Within PBE+D3(BJ), a neutral F_{i} center in Se6 Sn2 Ti1 (P-3m1, No. 164) (supercell of 36 atoms) (remark: doubtful: the cell, or its vacuum, may be too small for this result) is found to have a largest shift of a host atom of 0.713 Å. Within PBE, a neutral F_{i} center in Mg4 S2 Se1 Te1 (P3m1, No. 156) (supercell of 32 atoms) is found to have a largest shift of a host atom of 0.439 Å. Within PBE, a neutral Li vacancy in LiNbSO (Pmm2) (32-atom cell) is found to have a largest shift of a host atom of 0.094 Å. Within r2SCAN, a neutral H_{i} center in dhcp Pd (supercell of 36 atoms) is found to have a largest shift of a host atom of 0.027 Å. A neutral C_{i} center in cubic ScN (supercell of 54 atoms) was studied in PBE, where its largest shift of a host atom equals 0.593 Å. A neutral B_{i} center in B1 Mo1 W1 (P3m1, No. 156) (supercell of 27 atoms) was studied in PBEsol, where its largest shift of a host atom equals 0.083 Å. Within r2SCAN, a neutral B_{i} center in alpha-SrSi2 (supercell of 24 atoms) is found to have a largest shift of a host atom of 0.723 Å. Within r2SCAN, a neutral V_{Si} center (next to 3 C) in C1 Si3 (R-3m, No. 166) (supercell of 32 atoms) is found to have a largest shift of a host atom of 0.267 Å. A neutral N_{i} center in Cr1 Hf1 N3 Zr1 (P3m1, No. 156) (supercell of 36 atoms) was studied in PBE, where its largest shift of a host atom equals 0.731 Å. Within PBE+D3(BJ), a neutral S_{i} center in 1T-NbS2 ((0001)-oriented, in-plane biaxial strain of +1%, supercell size 27 atoms) is found to have a largest shift of a host atom of 0.232 Å. Within PBE, a neutral H_{i} center in matlockite-type BaFCl (P4/nmm, No. 129) (supercell of 24 atoms) is found to have a largest shift of a host atom of 0.092 Å. A neutral H interstitial in ZnGeN2 (P3m1) (36-atom cell) was studied in PBEsol, where its largest shift of a host atom equals 0.236 Å. A neutral Bi_{i} center in Bi1 Cs2 F6 Na1 (P4/mmm, No. 123) (supercell of 30 atoms) was studied in PBEsol, where its largest shift of a host atom equals 0.581 Å. Within PBE, a neutral B_{i} center in L10 FePt ((001)-oriented, in-plane biaxial strain of +1.6%, supercell size 32 atoms) is found to have a largest shift of a host atom of 0.140 Å. A neutral Hf_{i} center in Hf3 S5 Se1 (P3m1, No. 156) (supercell of 36 atoms) was studied in PBE+D3(BJ), where its largest shift of a host atom equals 0.156 Å. A neutral N_{i} center in Al1 Ga1 In4 N6 (Cm, No. 8) (supercell of 36 atoms) was studied in PBE, where its largest shift of a host atom equals 0.607 Å. A neutral Li_{i} center in Al1 Ga1 Mg1 O4 (R3m, No. 160) (supercell of 28 atoms) was studied in PBEsol, where its largest shift of a host atom equals 0.179 Å. Within PBEsol, a neutral As interstitial in In2Ga3As5 (P1) (30-atom cell) is found to have a largest shift of a host atom of 1.470 Å. A neutral Nb_{Ti} center in Nb1 S4 Ti1 (P-6m2, No. 187) (supercell of 24 atoms) was studied in r2SCAN+D3(BJ) (remark: doubtful: the cells may differ in a second way, such as a distortion that only some of them made, so their differences needn't come from the stated change), where its largest shift of a host atom equals 0.060 Å. A neutral Li_{i} center in Ge1 O8 Si1 Sn2 (Cmm2, No. 35) (supercell of 24 atoms) was studied in PBE, where its largest shift of a host atom equals 0.137 Å. A neutral Cu_{i} center in Cu1 P2 (P2_1/c, No. 14) (supercell of 24 atoms) was studied in PBE, where its largest shift of a host atom equals 0.804 Å. Within PBEsol, a neutral V_{Ti} center (3-fold site) in Mn1 O6 Sn1 Ti2 (R3, No. 146) (supercell of 40 atoms) is found to have a largest shift of a host atom of 0.647 Å. Within PBEsol, a neutral O_{i} center in Mg4 O8 Ti1 Zr1 (C2/m, No. 12) (supercell of 28 atoms) is found to have a largest shift of a host atom of 0.781 Å. Within r2SCAN, a neutral Sb_{i} center in pyrite-type PtSb2 (Pa-3, No. 205) (supercell of 48 atoms) is found to have a largest shift of a host atom of 1.946 Å.